Simulation summary

Compound & Symmetry & Theory & Mean electron mass [electron masses] \\
\hline
Rb$_2$CuVCl$_6$ & No. 164 & r2SCAN+U+rVV10 & 1.60 \\
GdInF$_6$ & No. 225 & DFT (r2SCAN) & 1.90 \\
CaVO3 & P-1 & r2SCAN+U & 5.50 \\
Ba$_7$Sc$_7$F$_{34}$ & No. 12 & DFT (r2SCAN) & 47.00 \\